Computed values

Q: What does HSE06 + transition-state theory with a kT/h prefactor give for a Si dangling orbital (•Si≡Ge2Si) in the near-interface region of HfO2/SiO2 on (001)-oriented Si0.75Ge0.25 strained to the Si lattice (0.6 Å into the Si0.75Ge0.25 from interface 4, the lower (001) face of Si0.75Ge0.25 against SiO2, total charge 0, reaction: Si-F → bare Si + F in a nearby bond) (remark: one path at one site in one model; more than one step, with one saddle converged; not checked against measurements)?
A: The common logarithm of the forward rate per second at 125 °C is -18.2, the common logarithm of the forward rate per second at 400 °C is -5.3, the lg k_r at 125 °C, k_r in s⁻¹ is 4.2 and the lg k_r at 400 °C, k_r in s⁻¹ is 8.0.